DFT results

rock salt HoN by PBE => mean magnitude of the group velocity on the Fermi surface 0.877 10⁵ m/s, largest local spin magnetic moment μ_spin 3.948 μ_B [experimental value: ordered moment 8.9 μB (rock salt, for Ho)]